transition-state theory on optB88-vdW//r²SCAN+rVV10 gives the reaction SiMe3(NHSiMe3) → hmds* + H* (by N-H scission, opening one of the surface's Si-O bonds; SiMe3(NHSiMe3) = hexamethyldisilazane) on amorphous SiO2 film surface with an areal OH density of 4.1/nm² (in-plane cell area 1.45 nm², pressure of the gas 10 Pa) (remark: r2SCAN+rVV10 missed its lab check on sticking probabilities; one patch of a glass that a learned potential made; the adsorbed and transition states count from slightly different forms of the surface; the slab has a lower form; with estimated vibrations) a log10 of the rate constant from the adsorbed state in s⁻¹ at 250 °C of -1.0.